Simulation summary

Compound & Symmetry & Theory & Real part ε$_{1}$ of the complex permittivity for 633 nm light & Optical dielectric constant (imaginary part, 633 nm) \\
\hline
SrIrAl3 & Imma & r2SCAN meta-GGA & 8.0 & 20 \\
indium monotelluride & P6$_{3}$/mmc, hexagonal & r2SCAN+rVV10 & 10 & 8.0 \\
YNi$_{5}$Ga$_{7}$ & Imm2, orthorhombic & r2SCAN meta-GGA & 0.96 & 15 \\
Mg$_{5}$Ag$_{6}$Zn & Immm, orthorhombic & r2SCAN meta-GGA & -6.4 & 15 \\